rhombohedral BaTiO3 [R3m], La on Ti's site / DFT (r2SCAN) / distance between La and its nearest neighbor O in the 0 charge state 2.26 Å / Δr(La) from the lattice site, q = 0 0.08 Å / distance between La and its nearest neighbor O in the -1 charge state 2.25 Å / Δr(La) from the lattice site, q = -1 0.10 Å
neon–silicon neutral-atom pair in isolation, lowest-lying state found, measured from the free-atom dissociation limit / scalar-relativistic r2SCAN (remark: not checked against measurements) / interaction potential at an internuclear distance of 0.8 Å 86.10 eV / interaction potential at an internuclear distance of 0.9 Å 50.40 eV / interaction potential at an internuclear distance of 1 Å 30.11 eV / interaction potential at an internuclear distance of 1.1 Å 18.43 eV / interaction potential at an internuclear distance of 1.2 Å 11.58 eV / interaction potential at an internuclear distance of 1.3 Å 7.470 eV
amorphous In-Ga-Zn-O (In:Ga:Zn = 1:3:2), O atom (bonded to 2 Ga and 1 Zn; 3.08 Å from the defect) at interstitial H (charge +1; as a hydroxyl; nearest metals Zn at 2.4 Å, In at 2.4 Å, Zn at 2.5 Å, Zn at 2.7 Å and Zn at 2.7 Å) / HSE06 on r2SCAN geometries (remark: such values missed their lab check; a learned potential made the glass) / ¹⁷O C_Q 4.88 MHz
titanium-doped Hf0.5Zr0.5O2 in the polar Pca2_1 phase, Ti on 6.25% of cation sites, (111) film, -3% biaxial strain, Hf15Zr15Ti2O64 SQS cell, homogeneous polarization switching via Pbcm with O crossing the cation planes / DFT-PBEsol (remark: not checked against measurements) / ΔE_sw (switching barrier) 107.3 meV per formula unit / ΔE(reversed − initial), same dopant site occupancy -3.5 meV per formula unit / spontaneous polarisation along c, taken as half the switched charge 64.9 μC/cm2